Simulation summary

HfZrCN [P3m1], +1.2% uniaxial strain along [1-100]; optB88-vdW; calculated band gap 0.00 eV
scheelite-type NaO4I [I41/a]; HSE06@PBE; calculated band gap 3.93 eV